Calculated properties

Calculations on a surface O atom (bonded to H and Si, and to Hf of the adsorbate; donating an H bond to O; 0.1 Å below the adsorbate-free surface's top heavy atom) beside the adsorbed product of the step O-H* + HfI4 → O-HfI3* + HI on α-cristobalite SiO$_2$(101) with 4.9 Q³ silanols/nm² (surface coverage 0.61 nm⁻²) with r2SCAN on r2SCAN+rVV10 geometries (remark: the product may have lower forms) yield a ground-state Bader charge of O of -1.49 e and a QTAIM charge of O in the presence of the core hole, including the hole's charge of -0.97 e.
Calculations on a Ga atom (bonded to 4 O at 1.82 to 1.89 Å) in amorphous InGaZnO$_4$ with a low mass density of 5.24 g cm⁻³ (defect-free, melt-quenched sample 1) with DFT (r2SCAN) (remark: such values missed their lab check; a learned potential made the glass) yield a ⁷¹Ga QCC (C_Q) of 16.3 MHz and an electric-field-gradient (EFG) asymmetry η of 0.83.